DFT results

B₄FKO₆ [#9]; r2SCAN shifted to the HSE06 gap; refractive index extrapolated to infinite wavelength 1.50; electronic part of the relative permittivity (εel) 2.24; refractive index at 589 nm 1.51; long-wavelength birefringence 0.104; birefringence at 589 nm 0.107; Abbe coefficient 87
Al2Ge2O7 [C2/m]; r2SCAN shifted to the HSE06 gap; refractive index extrapolated to infinite wavelength 1.74; electronic part of the relative permittivity (εel) 3.01; refractive index at 589 nm 1.75; long-wavelength birefringence 0.033; birefringence at 589 nm 0.035; Abbe coefficient 63
CsGaSn2F8 [P-1]; r2SCAN shifted to the HSE06 gap; refractive index extrapolated to infinite wavelength 1.67; electronic part of the relative permittivity (εel) 2.80; refractive index at 589 nm 1.72; long-wavelength birefringence 0.210; birefringence at 589 nm 0.273; Abbe coefficient 19
BrCaPZn [#166]; r2SCAN+rVV10 shifted to the HSE06 gap; refractive index extrapolated to infinite wavelength 2.46; electronic part of the relative permittivity (εel) 6.03; refractive index at 589 nm 2.64; long-wavelength birefringence 0.094; birefringence at 589 nm 0.150; optical absorption edge at 1 μm⁻¹ (direct transitions only) 2.95 eV
spinel Cr₂S₄Zn [#227]; r2SCAN shifted to the HSE06 gap; refractive index extrapolated to infinite wavelength 2.78; electronic part of the relative permittivity (εel) 7.70; refractive index at 589 nm 3.09; optical absorption edge at 1 μm⁻¹ (direct transitions only) 2.39 eV; theoretical optical absorption onset relative to Eg 0.71 eV; optical absorption edge at 10 μm⁻¹ (direct transitions only) 2.82 eV
AuCl₄Li [#15]; r2SCAN+rVV10 shifted to the HSE06 gap; refractive index extrapolated to infinite wavelength 2.07; electronic part of the relative permittivity (εel) 4.27; refractive index at 589 nm 2.20; long-wavelength birefringence 0.325; birefringence at 589 nm 0.402; optical absorption edge at 1 μm⁻¹ (direct transitions only) 2.81 eV
K3MoF7 [Cm]; r2SCAN+U shifted to the HSE06 gap; refractive index extrapolated to infinite wavelength 1.48; electronic part of the relative permittivity (εel) 2.19; refractive index at 589 nm 1.49; long-wavelength birefringence 0.010; birefringence at 589 nm 0.011; Abbe coefficient 57
MgMoO₆Sc₂ [#1]; r2SCAN+U shifted to the HSE06 gap; refractive index extrapolated to infinite wavelength 2.14; electronic part of the relative permittivity (εel) 4.56; refractive index at 589 nm 2.26; long-wavelength birefringence 0.121; birefringence at 589 nm 0.211; optical absorption edge at 1 μm⁻¹ (direct transitions only) 2.08 eV
LiPaS₆Sb₂ [#146]; r2SCAN+rVV10 shifted to the HSE06 gap; refractive index extrapolated to infinite wavelength 2.82; electronic part of the relative permittivity (εel) 7.95; refractive index at 589 nm 3.20; long-wavelength birefringence 0.050; birefringence at 589 nm 0.106; optical absorption edge at 1 μm⁻¹ (direct transitions only) 2.36 eV
Ba3Y2O5Br2 [I4/mmm]; r2SCAN shifted to the HSE06 gap; refractive index extrapolated to infinite wavelength 1.90; electronic part of the relative permittivity (εel) 3.61; refractive index at 589 nm 1.93; long-wavelength birefringence 0.010; birefringence at 589 nm 0.011; Abbe coefficient 39
Cl₆CsPb₂Tl [#38]; r2SCAN+rVV10 shifted to the HSE06 gap; refractive index extrapolated to infinite wavelength 1.96; electronic part of the relative permittivity (εel) 3.86; refractive index at 589 nm 2.04; long-wavelength birefringence 0.040; birefringence at 589 nm 0.055; Abbe coefficient 15
C₁₇H₁₃CuN₃O₆ [#5]; r2SCAN+rVV10 shifted to the HSE06 gap; refractive index extrapolated to infinite wavelength 1.77; electronic part of the relative permittivity (εel) 3.12; refractive index at 589 nm 1.80; long-wavelength birefringence 0.250; birefringence at 589 nm 0.275; Abbe coefficient 28